First-principles data

- H/Ru(0001) (1 ML, fcc hollow), surface Ru atom (bonded to 3 H and 9 Ru, and to Ga of the adsorbate; 0.1 Å above the adsorbate-free surface's top heavy atom) beside intact adsorbed GaCl3, adsorbed at an areal density of 0.99/nm²: r2SCAN ΔSCF on r2SCAN+rVV10 geometries (remark: its lab check passed, but had no case like this) BE(Ru 3d5/2) relative to the Fermi edge with single-line experimental calibration 279.77 eV, Ru 3d5/2 CLS relative to the substrate component -0.23 eV, Ru 3d5/2 core-level shift excluding final-state screening, relative to the same line of the substrate -0.27 eV, Ru 3d5/2 core-level shift from the substrate line (final-state part only) 0.04 eV